Computed values

Within PET-MAD-S 1.6 (machine-learned potential), the HfScN(11-20) surface in #156 (8.0 Å slab) is found to have a surface energy of 2.00 J/m².
Within r2SCAN meta-GGA, the Ni2Mn(001) surface in #141 (10.8 Å slab) (remark: doubtful: it includes the strain energy of another functional's geometry) is found to have a surface energy of 2.09 J/m².
the Fe2NbTi3(110) surface in #123 (6.2 Å slab) was studied in MACE-MPA-0 (machine-learned potential), where its surface energy equals 2.07 J/m².
Within HSE06 hybrid DFT, the CsCl2(110) surface in #139 (10.0 Å slab) is found to have a surface energy of 0.08 J/m².
The (11-20) surface of Nb2CP in P63/mmc (8.2 Å film) was studied in DFT (PBEsol), where its surface energy equals 2.80 J/m².
Within SevenNet-l3i5 (machine-learned potential), the La2SbO2(100) surface in #139 (8.0 Å slab) is found to have a surface energy of 0.70 J/m².
the PtMo2C(10-10) surface in #164 (10.0 Å slab) was studied in PET-OMAD-S (machine-learned potential), where its surface energy equals 2.13 J/m².
the CuNiCo2(11-20) surface in #160 (4.9 Å slab) was studied in SevenNet-0 (machine-learned potential), where its surface energy equals 2.12 J/m².